Simulation summary

r²SCAN gives an In atom (bonded to 5 O and 1 H; to 5 O without the defect; 2.12 Å from the defect) at interstitial H (charge -1; as H on metal; nearest metals In at 1.9 Å, In at 2.1 Å, Ga at 3.1 Å, Zn at 3.3 Å and Zn at 3.5 Å) in a-InGaZnO₄ at a low density of 5.24 g/cm³ (remark: not checked against measurements; a learned potential made the glass; usually not the lowest form at this charge; without the cell's charged background, about 0.2 eV higher per unit of positive charge; with the core hole its sign may differ) an In 1s binding energy shift without final-state effects, relative to the In average in the defect-free film of -0.05 eV and an initial-state ΔBE(In 1s) vs. the same atom without the defect of -0.12 eV.